## trigonal La9In3O2 (P-3m1, #164), point defect Sn_In (site 2 of 2), on 1 of 6 sublattice sites
PET-OMAD-S (machine-learned potential) results
substitution energy E_sub: -0.82 eV

## trigonal Ga7AlSe5S3 (P3m1, #156), point defect In_Ga (site 4 of 7), on 1 of 21 sublattice sites
vdW-DF-C09 results
remark: doubtful: it includes the strain energy of another functional's geometry
substitution energy E_sub: 0.26 eV

## monoclinic Y4SiAsS2 (P2/m, #10), point defect Sn_Si, on 1 of 4 sublattice sites
HSE06 results
substitution energy E_sub: 0.71 eV

## L12 Ni3Sn (Pm-3m, #221), point defect Ag_Ni, on 1 of 24 sublattice sites
MACE-MPA-0 (machine-learned potential) results
substitution energy E_sub: 1.02 eV

## trigonal Mg3IrCu2 (P-3m1, #164), point defect Fe_Cu (site 3 of 3), on 1 of 12 sublattice sites
r²SCAN+rVV10 results
substitution energy E_sub: 0.91 eV

## hexagonal lanthanum fluorosulfide (P-6m2, #187), point defect O_F, on 1 of 18 sublattice sites
r2SCAN results
substitution energy E_sub: 2.96 eV

## hexagonal BaPd6Sb4 (P-6m2, #187), point defect As_Sb (9-fold site), on 1 of 12 sublattice sites
r²SCAN+SOC results
substitution energy E_sub: 0.41 eV

## sulphotsumoite (Bi3Te2S), point defect Li_Bi (next to 6 Te), on 1 of 18 sublattice sites
r2SCAN results
remark: doubtful: it includes the strain energy of another functional's geometry
substitution energy E_sub: -0.87 eV